Simulation summary

- rhombohedral SrHgO₂ [R3̄m]: r2SCAN's bands and phonons, by Fröhlich's formula Fröhlich coupling constant α of the more strongly coupled carrier 3.2
- monoclinic Li₂Si₂O₅ [P2₁/c]: HSE06 calculated electronic band gap 7.1 eV
- orthorhombic Ba₃Au₄Al₄ [Immm]: r2SCAN magnetization M 0.0 μB/atom
- monoclinic Ca₃Sc₂Ta₂Mo₃O₂₀ [C2/c]: HSE06 calculated smallest direct band-gap energy Eg,dir 4.74 eV, volumetric mass density 5.33 g/cm^3, ΔE vs. competing phases 43 meV per atom